Simulation summary

At the rev-vdW-DF2 level, HCOOH adsorbed on Ir(211) with an F precoverage of 12.8 nm⁻² (surface cell area 1.09 nm²) shows a shortest bond from adsorbate O to surface Ir of 2.04 Å, a longest O-C bond length within the adsorbate of 1.28 Å, a C-H bond length within the adsorbate of 1.10 Å and a O-H bond length within the adsorbate of 1.03 Å.